When NdMoBO6 [P21/c, no. 14] (element: O, site: O6) is calculated with BSE on r²SCAN, the energy of the first O K-edge peak below the conduction band minimum (BSE) is 2.7 eV and the linear dichroism at the O 1s absorption edge is 4.38 Mb.
When LiGaW2O8 [P2/c, no. 13] (element: O, site: O3) is calculated with BSE on r²SCAN, the energy of the first O K-edge peak below the conduction band minimum (BSE) is 1.0 eV and the linear dichroism at the O 1s absorption edge is 1.92 Mb.
We ran BSE on r²SCAN on BaCdO2 [Pnma, no. 62] (element: O, site: O2) and found that its energy of the first O K-edge peak below the conduction band minimum (BSE) is -1.6 eV and its linear dichroism at the O 1s absorption edge is 1.57 Mb.
When Ta3O7F [Cmmm] (element: O, site: O2) is calculated with BSE on r²SCAN, the energy of the first O K-edge peak below the conduction band minimum (BSE) is 0.0 eV and the linear dichroism at the O 1s absorption edge is 4.08 Mb.
When KDy(CO3)2 [C2/c, no. 15] (element: O, site: O2) is calculated with BSE on r²SCAN, the energy of the first O K-edge peak below the conduction band minimum (BSE) is 3.4 eV and the linear dichroism at the O 1s absorption edge is 4.39 Mb.